* Cs2K3NaI6 (space group Cm): SOGGA computed band gap 3.6 eV
* WPtCu(100) (space group P4/nmm, tetragonal), 5.5 Å thick film: HSE computed band gap 0.0 eV
* gadolinium oxytelluride (space group I4/mmm, tetragonal): PBEsol+SOC computed band gap 1.0 eV
* MgCd2Se2Te(11-20) (space group P3m1, trigonal), 6.6 Å thick film: r²SCAN computed band gap 2.2 eV
* IrCo2Ni, (11-20) surface slab, thickness: approx. 8 Å: GGA-PBEsol computed band gap 0.0 eV
* V2In(110) (space group I4/mmm, tetragonal), 4.5 Å thick film: HSE computed band gap 0.0 eV
* BiAlTe3 (space group P21/m, monoclinic): GGA-PBEsol (remark: doubtful: the gap is so narrow that the bands may be crossed or inverted) computed band gap 0.1 eV
* Y3CuO(100) (space group Cmcm, orthorhombic), 5.3 Å thick film: HSE computed band gap 0.0 eV